Simulation summary

With r2SCAN, we obtain for Pb_Cu in CuHg2GaTe4 (space group I-42m) (1 in 4) (remark: doubtful) a substitution energy of 1.0 eV.

Calculations on Ir_Pt in TiTaPtAl3 (space group Amm2) (1 in 6) with HSE06 yield a substitution energy of 0.7 eV.

Calculations on I_Se in LiAgGa2Se4 (space group I-4) (1 in 20) with r2SCAN yield a substitution energy of 1.8 eV.

With PET-MAD-S 1.6 (machine-learned potential), we obtain for Ru_Nb in Cr3Si-type Nb3Si (1 in 24) a substitution energy of -0.3 eV.

Calculations on Li substituting for Zn in Sc4Zn (space group I4/mmm) (1 in 5) with r2SCAN yield a substitution energy of 1.1 eV.

Calculations on Pt_Ni (site 1 of 3) in Fe3Co4Ni5 (space group P2/m) (1 in 10) with r2SCAN yield a substitution energy of -0.3 eV.

With PBEsol, we obtain for S_P (site 1 of 2) in In2NP (space group P3m1) (1 in 8) a substitution energy of -1.0 eV.

With PBEsol, we obtain for Au_Rh in RhPt3 (space group I4/mmm) (1 in 8) a substitution energy of 0.5 eV.

With r2SCAN, we obtain for Na substituting for Ca in CsCaHF2 (space group P4/mmm) (1 in 6) a substitution energy of 4.5 eV.

Calculations on S_Se (site 4 of 6) in Pt5Se6Te4 (space group P3m1) (1 in 18) with r2SCAN+D3(BJ) yield a substitution energy of 0.0 eV.

Calculations on Au_Pd in MoSi2-type Ti2Pd (1 in 9) with r2SCAN+SOC (remark: doubtful: it includes the strain energy of another functional's geometry) yield a substitution energy of 0.3 eV.

With r2SCAN+D4, we obtain for Sb_Se in CdZnSe2 (space group I-42d) (1 in 16) (remark: doubtful: it includes the strain energy of another functional's geometry) a substitution energy of 2.5 eV.

With PBEsol, we obtain for Al substituting for As (next to 6 Os and 3 Zr) in ZrOsAs (space group P31m) (1 in 9) a substitution energy of -0.5 eV.

With PBEsol, we obtain for Nb substituting for Hf in HfTi4Al2C3 (space group R3m) (1 in 4) a substitution energy of 0.0 eV.

Calculations on Rh substituting for Zr in ZrGeO4 (space group I41/a) (1 in 8) with r2SCAN yield a substitution energy of 11.4 eV.

With N12, we obtain for As substituting for Sb in Ga4SnSb2Se (space group I-42m) (1 in 10) (remark: doubtful: it includes the strain energy of another functional's geometry) a substitution energy of -0.3 eV.